Calculated properties

compound; space group; system; theory; remark; net moment [μB per atom]
HoSCl; Pmmn; under an applied pressure of 2 GPa; LDA (VWN); -; 1.33
MoCo₅Pt₆; Immm; -; MS-B86bl; -; 0.83
FeAs₃O₇; C222₁; -; rMS-RPBEl; not the ground state; 0.10
W₂Ru₇Co; P3m1; applied [11̄00]–[0001] shear of +6.75%; GGA-PBEsol; -; 0.04